Computed values

PBEsol gives neutral gallium on the aluminum site (GaAl) (site 2 of 2) in rhombohedral ordered In0.5Ga0.5AlO3 (space group No. 146) (40-atom cell, from the pure elements) a formation enthalpy of 2.77 eV. LDA gives a neutral O interstitial in TaWMoP3 (space group P3m1) (24-atom cell, from the pure elements) a formation enthalpy of 1.03 eV. LDA predicts that neutral indium on the aluminum site (InAl) (site 2 of 2) in monoclinic InGaAlAs3 (indium gallium aluminum arsenide) (space group No. 8) (36-atom cell, from the pure elements) has a formation enthalpy of 0.64 eV. PBEsol gives neutral lithium in an interstitial position (Li_i) in monoclinic ScGa2AlO6 (scandium gallium aluminum oxide) (space group No. 8) (30-atom cell, from the pure elements) a formation enthalpy of 0.44 eV. PET-MAD-S 1.6 (machine-learned potential) gives neutral lithium in an interstitial position (Li_i) in trigonal NbWS2Se2 (space group No. 156) (24-atom cell, from the pure elements) (remark: doubtful: it includes the strain energy of another functional's geometry) a formation enthalpy of -1.95 eV. PBEsol gives a neutral silver-site vacancy (VAg) (site 3 of 3) in rhombohedral CuAg7O4 (copper silver oxide) (space group No. 166) (24-atom cell, from the pure elements) a formation enthalpy of 0.55 eV. LDA gives a neutral Ta vacancy in Ta2NbN3 (space group R32) (24-atom cell, from the pure elements) (remark: doubtful) a formation enthalpy of 4.00 eV. PBEsol gives neutral nitrogen in an interstitial position (N_i) in fcc copper (27-atom cell, from the pure elements) a formation enthalpy of 2.06 eV. LAK predicts that a neutral Cu interstitial in HfSn2Se6 (space group C2/m) (27-atom cell, from the pure elements) (remark: doubtful: it includes the strain energy of another functional's geometry) has a formation enthalpy of 0.49 eV. PET-OMat-S (machine-learned potential) predicts that a neutral Ti vacancy in Ba2ZrTiO6 (space group Fm-3m) (40-atom cell, from the pure elements) has a formation enthalpy of 14.76 eV. vdW-DF-C09 gives a neutral native sulfur interstitial (S_i) in trigonal ordered CdS0.25Se0.75 (space group No. 156) (32-atom cell, from the pure elements) (remark: doubtful: it includes the strain energy of another functional's geometry) a formation enthalpy of 0.58 eV. MACE-MPA-0 (machine-learned potential) predicts that a neutral C interstitial in TaCuAl10 (space group P-1) (36-atom cell, from the pure elements) has a formation enthalpy of 0.85 eV.